First-principles data

| formula | space group | functional | volume [Å³/atom] |
|---|---|---|---|
| rhombohedral Ba2SrAg | R3m, No. 160 | r²SCAN | 52.9 |